First-principles data

When a (100) slab of Hf4 Se1 (~8 Å thick) is calculated with LDA, the E_vac − EF is 3.5 eV.
We ran HSE06 on the (010) surface of MgCdZnTe3 (space group Imm2) (4.5 Å film) and found that its conduction band minimum below the vacuum level is 3.1 eV.
When the (311) face of purple plague (AuAl2) (thickness t = 9.1 Å) is calculated with PBEsol+D3, the N(E) within ~0.2 eV of EF is 0.459 states/eV per atom.
We ran HSE06 on a Ga dopant on a Sn site in Ba3 O9 Sn2 Ti1 (space group P-3m1) (1 in every 4 substituted) (remark: doubtful: it includes the strain energy of another functional's geometry) and found that its substitution energy E_sub is 2.3 eV.
When a Ru dopant on a Pd site in PdCoO2 delafossite (1 in every 7 substituted) is calculated with r2SCAN+rVV10 (remark: doubtful: differences from other cells or methods may come from unequal k-meshes, smearings or other settings), the max. atomic spin moment ms is 1.378 μB.
When a Nb dopant on a Si site in high-pressure clinoenstatite (MgSiO3) (space group C2/c) (1 in every 8 substituted) is calculated with LDA (remark: doubtful: it includes the strain energy of another functional's geometry), the substitution energy E_sub is 3.0 eV.
We ran GGA-PBEsol on Ag1 Mg4 Y1 (space group Pmma) and found that its mean atomic volume is 23 A^3/atom.
We ran AM05 on Cd2GeTe4 (space group I-42m) and found that its CBM effective mass is 0.15 m₀.
When a H dopant on an O site (4-fold site) in ferroelectric orthorhombic HfO2 (1 in every 16 substituted) is calculated with DD-PBE0, the calculated width of the largest electronic gap close to EF is 3.833 eV, the calculated E_LUMO − E_HOMO is 1.522 eV, the total spin magnetic moment of the cell is 1 μB and the max. atomic spin moment ms is 0.192 μB. In experiments on undoped HfO2 (phase not stated), the band gap is 5.8 eV (approximate).
We ran GGA-PBEsol on a Cl dopant on an O site (site 2 of 4) in Ca1 Ge2 Mn1 O7 (space group C2) (1 in every 21 substituted) and found that its total spin magnetic moment of the cell is 10 μB and its max. atomic spin moment ms is 3.122 μB.
When Zn substituting for Fe in FePt5 (space group P-62m) (1 in 6) is calculated with r2SCAN+rVV10, the N(E) within ~0.4 eV of EF is 0.910 states/eV per atom, the spin polarization near the Fermi level is -15.17 %, the total spin magnetic moment of the cell is 27.49 μB and the max. atomic spin moment ms is 3.558 μB.
We ran GGA-PBEsol on Br5 Ni1 Rb2(100) (space group I4mm) (thickness t = 7.4 Å) and found that its magnetic moment is 0.1 μ_B/atom.